Computed values

| Compound | Symmetry | System | Functional | Remark | Surface energy [J/m²] |
|---|---|---|---|---|---|
| V5Al | Cmmm | (100) surface, 4.3 Å film | HSE12s | doubtful: it includes the strain energy of another functional's geometry | 2.57 |